According to PBEsol, a Tl substitutional on Al in Al1 C2 Mg1 V4 (space group P6̄m2) (substituted fraction x = 1/4) has a substitution energy E_sub of 1.21 eV. According to r2SCAN, Cd3 Hg1 P8 Si2 Sn2 (space group C2) has an average distance from Hg to its 4 nearest neighbors of 2.521 Å and an average distance from Cd to its 4 nearest neighbors of 2.571 Å. At the PBEsol level, a (010)-oriented Cu2 Hf1 Rb2 Te4 surface (space group C2/m) (slab thickness = 8.3 Å) shows a surface energy σ of 0.32 J/m^2. According to PBEsol, Hf2 Sc8 Zr1 (space group P1̄) (remark: doubtful: it relaxed to a cell whose proportions differ from the given one's by over 8%) has a V/N of 22.8 Å³/atom.